Simulation summary

When NaAlSi7P2 (P21/m) is calculated with HSE06, the calculated least direct gap is 0.91 eV, the density is 2.29 g/cm³ and the energy above competing phases is 27 meV/atom.